First-principles data

Formula & Space group & Case & Theory & Remark & Result \\
\hline
MgPdAgGa & F-43m & (111) surface, ending in half a plane of Ag over Mg & DFT (r2SCAN) & - & WF 3.82 eV \\
beta-Li$_{3}$PO$_{4}$ & Pmn2$_{1}$ & magnesium substituting for lithium (Mg$_{\mathrm{Li}}$), Wyckoff site 2a, x = 0, y = 0.16, z = 0 & r²SCAN with HSE06 band edges & - & zero-phonon line for hole capture in charge state 0 6.99 eV; relaxation energy for hole capture in charge state 0 1.46 eV; ⟨ħω⟩ (h⁺ capture, initial q = 0) 76 meV; lower-bound estimate of the Huang–Rhys parameter S for hole trapping in charge state 0 19.3; ΔE$_{b}$ (classical, nonradiative hole capture, q = 0) 5.22 eV; PL peak position for radiative hole capture by the 0 charge state 5.53 eV \\
Ca0.5Sc0.5Cu2Si2 & I4/mmm & random alloy & DFT (r2SCAN) & - & atomic volume 15.2 Å³/atom \\
ScTaGe(001) surface & P4/nmm & Sc termination above Ge & DFT (r2SCAN) & - & isotropic surface stress f (tensile positive) 0.2 N/m \\
SrLu$_{2}$O$_{4}$ & Pnma & vacancy on the oxygen sublattice (V$_{\mathrm{O}}$), 4c (0.48, 0.25, 0.28) & DD-RSH-CAM & further charges may be stable & trap level E$_{t}$ − E$_{v}$ (+2/+1) 3.72 eV; trap depth E$_{c}$ − E$_{t}$ (+2/+1) 3.06 eV; trap level E$_{t}$ − E$_{v}$ (+1/0) 4.94 eV; trap depth E$_{c}$ − E$_{t}$ (+1/0) 1.83 eV \\
Ca$_{2}$(O$_{2}$)F$_{2}$(001) surface & C2/m & F termination above Ca & DFT (r2SCAN) & - & outward relaxation of surface F atoms relative to the slab center 0.01 Å \\
rock-salt SrS & Fm$\bar{3}$m & chromium substituting for strontium (Cr$_{\mathrm{Sr}}$), at the chemical potential limit most favorable to the defect & r²SCAN+rVV10 with HSE06 band edges & - & energy of defect formation with the Fermi level at the gap centre 1.39 eV \\
Sr$_{2}$Cr$_{3}$As$_{2}$O$_{2}$ & I4/mmm & dilute limit of Ni doping & DFT (r2SCAN) & it replaces Cr & solution energy at the solubility limit 0.09 eV; volume change -3.5 Å³ per solute atom; μ$_{solute}$ 0.4 Bohr magnetons \\
ordered MgSn$_{0.5}$Ge$_{0.5}$N$_{2}$ & Pmn2$_{1}$ & neutral vacancy on the tin sublattice (V$_{\mathrm{Sn}}$), Sn-rich chemical potentials & DFT (r2SCAN) & ends as N on Sn's site beside a vacancy of N & change in net magnetic moment 0.0 Bohr magnetons \\
In$_{2}$BiSb(101) surface & I$\bar{4}$2d & In termination above Bi and, on the other side, Bi termination above In & r²SCAN+rVV10 & - & mean surface energy γ 0.69 J/m²; directionally averaged mean tensile surface stress f 1.5 N/m \\
wurtzite ZnO & P6$_{3}$mc & vacancy on the zinc sublattice neighboring nitrogen substituting for oxygen (V$_{\mathrm{Zn}}$–N$_{\mathrm{O}}$) & PBE0 & N_O–v_Zn can rearrange into a lower defect & trap level E$_{t}$ − E$_{v}$ (+1/−2) 2.20 eV \\
Zn2TeSe & I-42d & F on Te's site & DD-RSH-CAM & - & trap level E$_{t}$ − E$_{v}$ (+1/−1) 1.89 eV; trap depth E$_{c}$ − E$_{t}$ (+1/−1) 0.91 eV \\
Al$_{2}$CS & I$\bar{4}$2d & hydrogen in an interstitial position (H$_{\mathrm{i}}$) & hybrid DFT (HSE06) & - & trap level E$_{t}$ − E$_{v}$ (+1/−1) 2.07 eV; trap depth E$_{c}$ − E$_{t}$ (+1/−1) 0.45 eV \\
SrCa3Te4 & Cmmm & La on Ca's site, site 4f at 0.25 0.25 0.5 & r²SCAN+rVV10 with HSE06 band edges & - & number of unpaired spins in charge state +1 0.00; number of unpaired spins in charge state 0 1 \\
CuMoO$_{4}$-III(111) surface & P$\bar{1}$ & 2 O termination above O, from the bulk band edges & hybrid DFT (HSE06) & - & conduction band minimum below the vacuum level 4.64 eV \\
LaIr$_{2}$(111) surface & Fd$\bar{3}$m & half a plane of Ir termination above La & DFT (r2SCAN) & - & WF 2.83 eV \\